First-principles data

Calculations on B4GaHf in Immm with HSE06 hybrid DFT yield a density of states within about 0.2 eV of the Fermi level of 0.141 states/eV per atom.
With HSE06 hybrid DFT, we obtain for MnB in Cmcm (+3% biaxial strain in the (001) plane) a density of states within about 0.2 eV of the Fermi level of 0.269 states/eV per atom, a spin polarisation near the Fermi level of -16.89 % and a largest spin moment on one atom of 2.813 μB.
Calculations on Ti8CoIr in P21/m with PET-MAD-S 1.6 (machine-learned potential) yield a volume of 15.8 Å³ per atom.
Calculations on CaGeBr6 in Fm-3m (on the lattice of SrGeBr6) with GW (G₀W₀@r2SCAN) yield a calculated smallest direct gap of 2.000 eV.
Calculations on LiLuNiSn in F-43m with DFT (PBEsol) yield a lowest optical phonon at the zone centre (negative if imaginary) of 149.1 cm⁻¹.
With mTASK, we obtain for Fe2HfPd9 in P4/mmm a net moment of 0.77 μB per atom.
With r2SCAN meta-GGA, we obtain for CrN6NbW4 in P-6m2 (collinear AFM, moments changing sign from one (0001) plane to the next) a volume of 10.2 Å³ per atom.
With DFT (PBEsol), we obtain for BCo in P-6m2 a density of states within about 0.2 eV of the Fermi level of 0.410 states/eV per atom and a mean Fermi velocity of 2.273 10⁵ m/s.
With HSE06 hybrid DFT, we obtain for Al2Mo4Nb3 in P-3m1 ([1-100] axis strained uniaxially by -1.5%) a volume of 16.1 Å³ per atom.
Calculations on Zn3Se2Te in I-4m2 (+1% uniaxial strain along [100]) with HSE06 hybrid DFT yield a calculated smallest direct gap of 1.991 eV, a median energy of the optical transitions of 6.141 eV, an energy relative to the unstrained cell of 0.518 meV/atom and a uniaxial stress, positive in tension of 0.735 GPa.
Calculations on P4Pt4Zr3 in I-42m with TASK yield a hole mass (harmonic mean over directions) of 0.278 m_e.
Calculations on V4FeTe4 in I4/m with r2SCAN meta-GGA yield a net moment of 0.22 μB per atom.